Calculated properties

tetragonal Ta$_3$W$_2$Cr$_3$N$_4$ (P4mm, tetragonal), at 6 GPa by DFT (PBE) → DOS within ~0.4 eV of E$_F$ 0.373 states/eV per atom
FeCl2 (C2/m), on the lattice of MnCl2 by DFT-LDA (remark: doubtful) → DOS within ~0.4 eV of E$_F$ 1.198 states/eV per atom
Co3Fe (P4/mmm), on the lattice of Pt3Fe by DFT (PBE) → DOS within ~0.4 eV of E$_F$ 1.900 states/eV per atom, degree of spin polarisation around E$_F$ -43.27 %, maximum spin magnetic moment on a single atom 3.005 Bohr magnetons
Mn2IrPd (C2/m), +2% biaxial strain in the (001) plane by TPSS → DOS within ~0.4 eV of E$_F$ 0.873 states/eV per atom, maximum spin magnetic moment on a single atom 3.325 Bohr magnetons
orthorhombic FeSe (Cmme, orthorhombic) by r²SCAN+rVV10 → DOS within ~0.4 eV of E$_F$ 0.378 states/eV per atom, maximum spin magnetic moment on a single atom 2.673 Bohr magnetons
hexagonal Na$_2$Pd$_3$Ni$_3$Ge$_4$ (P6/mmm, hexagonal), under uniaxial strain of +1% in the [0001] direction, other dimensions fixed by DFT (PBE) → DOS within ~0.4 eV of E$_F$ 0.400 states/eV per atom, E(ε) − E(0) 1.188 meV per atom, uniaxial stress σ (positive in tension) 2.198 GPa
rhombohedral RhCo (R$\bar{3}$m, rhombohedral) by DFT-LDA → DOS within ~0.4 eV of E$_F$ 1.512 states/eV per atom, maximum spin magnetic moment on a single atom 1.608 Bohr magnetons
trigonal Nb$_3$Si$_3$C$_4$Ge$_2$ (P3m1, trigonal), at 20 GPa by LAK → DOS within ~0.4 eV of E$_F$ 0.348 states/eV per atom
tetragonal La$_3$Mo$_2$N$_3$O$_4$ (I$\bar{4}$m2, tetragonal) by DFT (PBEsol) → DOS within ~0.4 eV of E$_F$ 0.270 states/eV per atom
PbGe2SnTe5 (P3m1), P3m1 order with 30% unlike pairs by DFT (PBE) → DOS within ~0.4 eV of E$_F$ 0.492 states/eV per atom
hexagonal Ba (P6/mmm, hexagonal) by DFT (PBEsol) → DOS within ~0.4 eV of E$_F$ 1.652 states/eV per atom, E − E$_{bcc}$ 171.6 meV per atom
cubic CsSb$_2$Se$_6$ (Fd$\bar{3}$m, cubic), at 4.5 GPa by DFT (PBE) → DOS within ~0.4 eV of E$_F$ 0.462 states/eV per atom